First-principles data

According to PBEsol, beryllium- and hafnium-codoped wurtzite GaN, with 16.7% and 16.7% of cation sites occupied, respectively (stress-free, one quasi-random Ga32Be8Hf8N48 cell, single domain) (remark: the same calculation in r2SCAN+rVV10 missed its lab check) has a piezoelectric strain coefficient d<sub>33</sub> of 11.2 pm/V, a piezoelectric strain coefficient d<sub>31</sub> of -4.5 pm/V, a piezoelectric strain coefficient d<sub>15</sub> of -2.5 pm/V and an effective thin-film piezoelectric constant d33,f, clamped in plane, along c of 7.28 pm/V. At the HSE06 level, gallium- and gadolinium-codoped wurtzite AlN, with 4.17% and 4.17% of cation sites occupied, respectively (stress-free, one quasi-random Al44Ga2Gd2N48 cell, single domain) (remark: the same calculation in r2SCAN+rVV10 missed its lab check) shows a piezoelectric strain coefficient d<sub>33</sub> of 5.8 pm/V, a piezoelectric strain coefficient d<sub>31</sub> of -2.4 pm/V, a piezoelectric strain coefficient d<sub>15</sub> of -3.1 pm/V and an effective thin-film piezoelectric constant d33,f, clamped in plane, along c of 4.26 pm/V. At the r2SCAN level, polar orthorhombic (Pca21) HfO2 with Sc on 3.12% of the cation sites and V on 3.12% of the cation sites (stress-free, one quasi-random Hf30ScVO64 cell, single domain, axis 1 the long one and 3 along the polarization as counted from fluorite) (remark: not checked against measurements) shows a piezoelectric strain coefficient d<sub>33</sub> of -1.6 pm/V, a piezoelectric strain coefficient d<sub>31</sub> of -7.2 pm/V, a piezoelectric strain coefficient d<sub>32</sub> of -1.7 pm/V, a piezoelectric strain coefficient d<sub>15</sub> of -6.7 pm/V, a piezoelectric strain coefficient d<sub>24</sub> of 6.6 pm/V and an effective thin-film piezoelectric constant d33,f, clamped in plane, along c of -3.76 pm/V. At the HSE06 level, strontium- and hafnium-codoped wurtzite AlN, with 12.5% and 12.5% of cation sites occupied, respectively (stress-free, one quasi-random Al36Sr6Hf6N48 cell, single domain) (remark: the same calculation in r2SCAN+rVV10 missed its lab check) shows a piezoelectric strain coefficient d<sub>33</sub> of 8.2 pm/V, a piezoelectric strain coefficient d<sub>31</sub> of -3.6 pm/V, a piezoelectric strain coefficient d<sub>15</sub> of -3.9 pm/V and an effective thin-film piezoelectric constant d33,f, clamped in plane, along c of 5.19 pm/V. According to LDA, polar orthorhombic ZrO<sub>2</sub> (space group 29) with cation-site Tm at 6.25% and compensating O vacancies on 1.56% of the O sublattice (stress-free, one quasi-random Zr30Tm2O63 cell, single domain, axis 1 the long one and 3 along the polarization as counted from fluorite) (remark: not checked against measurements) has a piezoelectric strain coefficient d<sub>33</sub> of -3.3 pm/V, a piezoelectric strain coefficient d<sub>31</sub> of 0.7 pm/V, a piezoelectric strain coefficient d<sub>32</sub> of -3.3 pm/V, a piezoelectric strain coefficient d<sub>15</sub> of -1.0 pm/V, a piezoelectric strain coefficient d<sub>24</sub> of 9.6 pm/V and an effective thin-film piezoelectric constant d33,f, clamped in plane, along c of -4.26 pm/V. At the r2SCAN+rVV10 level, beryllium- and hafnium-codoped wurtzite GaN, with 4.17% and 4.17% of cation sites occupied, respectively (stress-free, one quasi-random Ga44Be2Hf2N48 cell, single domain) (remark: this method missed its lab check) shows a piezoelectric strain coefficient d<sub>33</sub> of 3.0 pm/V, a piezoelectric strain coefficient d<sub>31</sub> of -1.5 pm/V, a piezoelectric strain coefficient d<sub>15</sub> of -3.1 pm/V and an effective thin-film piezoelectric constant d33,f, clamped in plane, along c of 2.21 pm/V. According to PBEsol, polar orthorhombic (Pca21) Hf0.5Zr0.5O2 with Ge on 6.25% of the cation sites and Ce on 6.25% of the cation sites (stress-free, one quasi-random Hf14Zr14Ge2Ce2O64 cell, single domain, axis 1 the long one and 3 along the polarization as counted from fluorite) (remark: not checked against measurements; uncertain, as one strain is very soft) has a piezoelectric strain coefficient d<sub>33</sub> of -3.0 pm/V, a piezoelectric strain coefficient d<sub>31</sub> of -4.3 pm/V, a piezoelectric strain coefficient d<sub>32</sub> of -2.6 pm/V, a piezoelectric strain coefficient d<sub>15</sub> of -5.0 pm/V and a piezoelectric strain coefficient d<sub>24</sub> of 14.2 pm/V. According to LDA, lanthanum- and gadolinium-doped Pca2_1 Hf<sub>0.5</sub>Zr<sub>0.5</sub>O<sub>2</sub> with the two dopants on 6.25% and 6.25% of the cation sites respectively and 3.12% of the O sites vacant for charge compensation (stress-free, one quasi-random Hf14Zr14La2Gd2O62 cell, single domain, axis 1 the long one and 3 along the polarization as counted from fluorite) (remark: not checked against measurements) has a piezoelectric strain coefficient d<sub>33</sub> of -2.8 pm/V, a piezoelectric strain coefficient d<sub>31</sub> of 1.5 pm/V, a piezoelectric strain coefficient d<sub>32</sub> of -2.3 pm/V, a piezoelectric strain coefficient d<sub>15</sub> of 3.4 pm/V, a piezoelectric strain coefficient d<sub>24</sub> of 11.5 pm/V and an effective thin-film piezoelectric constant d33,f, clamped in plane, along c of -3.06 pm/V.